DFT results

We ran Boltzmann equation in r²SCAN on NdMn₄Si₂ [P4₂/mnm] (temperature: 300) and found that its mean relative phonon linewidth at 300 K (BTE, r2SCAN) is 0.93 % and its proportion of κL due to wave-like phonon tunnelling at 300 K (Boltzmann equation, r2SCAN) is 1.88 %. We ran Boltzmann equation in r²SCAN+rVV10 on BaLa₅Te₈ [I-4] (temperature: 300) and found that its mean relative phonon linewidth at 300 K (BTE, r2SCAN) is 1.80 % and its proportion of κL due to wave-like phonon tunnelling at 300 K (Boltzmann equation, r2SCAN) is 17.00 %.